{"formula": "VRu", "sg": "P4/mmm", "xc": "HSE06 hybrid DFT", "calculated bandgap [eV]": 0.00, "experiment": "VRu (CsCl type, Pm-3m): band gap 0 eV (a metal, no gap)"}
{"formula": "ZrAuZn2", "sg": "Fm-3m", "xc": "MACE-MPA-0 (machine-learned potential)", "minimum optical phonon frequency ω_min at the Γ point (imaginary modes negative) [1/cm]": 90.85}
{"formula": "Ti4ZnCoN2", "sg": "Amm2", "case": "-1.2% biaxial strain parallel to (010)", "xc": "HISS", "D(E) averaged from about 0.2 eV below to about 0.2 eV above E_F [states/eV per atom]": 0.397, "strain energy [meV atom⁻¹]": 4.867, "half-trace of the in-plane stress tensor (compression negative) [GPa]": -5.777}
{"formula": "TiTaMo2", "sg": "F-43m", "xc": "r2SCAN meta-GGA", "ρ_calc [g/cm^3]": 10.77, "average distance from each atom to its closest neighbor [Å]": 2.761, "a [Å]": 6.377, "avg. NN distance at the Mo site (8 neighbors) [Å]": 2.761}
{"formula": "Tl2CdF4", "sg": "I4/mmm", "case": "lattice fixed to that of Tl2ZnF4", "xc": "HSEsol", "calculated bandgap [eV]": 4.30}
{"formula": "Zr2Ru3Si", "sg": "R-3m", "xc": "PET-OMat-S (machine-learned potential)", "remark": "without LO-TO splitting", "top zone-centre optical mode [1/cm]": 418}
{"formula": "MgCuGa", "sg": "P-62m", "xc": "HSE06 hybrid DFT", "ΔH_f [eV per atom]": -0.16}
{"formula": "strontium carbonate", "sg": "R3m", "case": "uniaxially strained by -1% along [1-100]", "xc": "BEEF-vdW", "strain energy [meV atom⁻¹]": 0.521, "uniaxial stress (tension positive) [GPa]": -1.051}
{"formula": "CdHgZn2Se4", "sg": "P-42m", "xc": "MS-B86bl", "volume [Å³ per atom]": 26.2}
{"formula": "Ta2Ni", "sg": "Fmmm", "xc": "DFT (PBEsol)", "D(E) averaged from about 0.4 eV below to about 0.4 eV above E_F [states/eV per atom]": 0.875}
{"formula": "KZrF5", "sg": "Immm", "case": "-0.5% biaxial strain parallel to (001)", "xc": "r2SCAN meta-GGA", "largest Zr–ligand distance in the first coordination shell [Å]": 2.083, "out-of-plane strain normal to (001) [%]": 0.033}
{"formula": "NbIrCo", "sg": "P6_3/mmc", "case": "under an applied pressure of 4 GPa", "xc": "PET-OMAD-S (machine-learned potential)", "remark": "without LO-TO splitting", "top zone-centre optical mode [1/cm]": 261}
{"formula": "ZrNbN2", "sg": "C2/m", "xc": "r2SCAN meta-GGA", "D(E) averaged from about 0.4 eV below to about 0.4 eV above E_F [states/eV per atom]": 0.431}
{"formula": "Mg2Si2P3As", "sg": "C2", "xc": "MS1", "ΔH_f [eV per atom]": -0.47}
{"formula": "CdHfN2", "sg": "R-3m", "xc": "GAM", "bulk modulus B_0 [GPa]": 157}
{"formula": "Al5PAs2Sb2", "sg": "Imm2", "xc": "HSE06 hybrid DFT", "calculated lowest direct bandgap [eV]": 1.587}
{"formula": "Ag3AuC4N4S4", "sg": "Pm", "xc": "r2SCAN meta-GGA", "one-third of the trace of the high-frequency dielectric tensor": 3.957, "zero-frequency electronic refractive index (directional average)": 1.989}
{"formula": "Pb2TiNbO6", "sg": "P4/mmm", "case": "-1% biaxial strain parallel to (001)", "xc": "r2SCAN meta-GGA", "minimum optical phonon frequency ω_min at the Γ point (imaginary modes negative) [1/cm]": -36.35}
{"formula": "SrGeSeO6", "sg": "P312", "case": "lattice fixed to that of SrGeTeO6", "xc": "GW (G₀W₀@r2SCAN)", "calculated lowest direct bandgap [eV]": 4.867}
{"formula": "HgBi2F8", "sg": "C2/m", "xc": "SevenNet-l3i5 (machine-learned potential)", "remark": "without LO-TO splitting", "top zone-centre optical mode [1/cm]": 506}
{"formula": "HfTiWCu", "sg": "Imm2", "xc": "SOGGA", "volume [Å³ per atom]": 15.8}
{"formula": "Ba5SrTe2Se4", "sg": "C2/m", "xc": "DFT (PBEsol)", "ε(0)": 13.4}
{"formula": "ScAl4AgSe8", "sg": "R3m", "xc": "DFT (PBEsol)", "ΔH_f [eV per atom]": -0.88}
{"formula": "SnGe2STe2", "sg": "P3m1", "xc": "DFT (PBEsol)", "Debye temperature from elastic wave velocities [K]": 249.7}